Calculated properties

Task: estimate the DFT-PBEsol result for a neutral S antisite on the Sb site (S_Sb) in La₃Sb₂S (#164) (24-atom cell, from the pure elements).
Answer: E_f -1.67 eV

Task: estimate the EAM (force field) result for a neutral vacancy (V_Al) (site 1 of 4) in Al (aluminum) (#157) (54-atom cell, from the pure elements).
Answer: E_f 0.67 eV